First-principles data

| compound | symmetry | system | functional | remark | result | experimental value |
|---|---|---|---|---|---|---|
| orthorhombic calcium zirconate(001) surface | Pnma | d<sub>slab</sub> = 8.3 Å | HSE06 hybrid DFT | - | calculated band gap E<sub>g</sub> 5.28 eV | - |
| CuCd<sub>2</sub>AlS<sub>4</sub> | I-4 | - | r2SCAN meta-GGA | - | enthalpy of formation -0.88 eV atom⁻¹ | - |
| TiPdGe | P31m | Ru-on-Pd substitution (RuPd), 1/9 substitution | r2SCAN+SOC | doubtful: the average over energy may be far from the value at the Fermi level itself, and can even change the other way | average DOS within approximately ±0.4 eV of the Fermi level 0.597 states/eV per atom | - |
| Ag<sub>2</sub>HgGeS<sub>2</sub>Te<sub>2</sub>(110) surface | Fmm2 | d<sub>slab</sub> = 12.0 Å | DFT-LDA | doubtful: it includes the strain energy of another functional's geometry | surface formation energy 0.36 J m⁻² | - |
| CdHg<sub>5</sub>O<sub>6</sub> | P-1 | - | r2SCAN+D3(BJ) | - | enthalpy of formation -0.53 eV atom⁻¹ | - |
| L12 Ni<sub>3</sub>Fe | Pm-3m | - | r2SCAN meta-GGA | - | average DOS within approximately ±0.4 eV of the Fermi level 0.611 states/eV per atom; spin polarization around the Fermi energy -62.25 %; highest spin moment of any atom 3.140 μ_B | ordered moment = 3 μB (for Fe, ordered alloy, approximate value, neutron scattering) |
| HfTa<sub>2</sub>MoC<sub>4</sub> | C2/m | - | r2SCAN+SOC | - | average DOS within approximately ±0.2 eV of the Fermi level 0.372 states/eV per atom | - |
| CsRbMg<sub>4</sub>Hg<sub>4</sub>As<sub>6</sub> | Fmmm | - | HSE06 hybrid DFT | - | mixing energy relative to CsMg<sub>2</sub>Hg<sub>2</sub>As<sub>3</sub> and RbMg<sub>2</sub>Hg<sub>2</sub>As<sub>3</sub> in the Pmmm structure 0.738 meV per atom | - |
| potassium hexaboride | Pm-3m | S-on-B substitution (SB), 1/24 substitution | r2SCAN meta-GGA | - | average DOS within approximately ±0.4 eV of the Fermi level 0.110 states/eV per atom | - |
| V<sub>3</sub>Mo<sub>2</sub>Cr<sub>4</sub>(10-10) surface | P-3m1 | d<sub>slab</sub> = 7.2 Å | HSE06 hybrid DFT | - | work function Φ 4.09 eV | - |
| α-SrCN2 | Pnma | Ge substituting for N (site 1 of 2), 1 in 16 | HSE06 hybrid DFT | - | lattice parameter a 12.99 Å; unit cell dimension b 3.995 Å; length of lattice vector c 5.425 Å; mean shortest interatomic distance from the doping site 1.851 Å; volumetric strain based on volume per atom 4.913 % | - |
| Sb<sub>3</sub>Te<sub>2</sub> | C2/m | - | SG4 | - | average DOS within approximately ±0.4 eV of the Fermi level 0.479 states/eV per atom | - |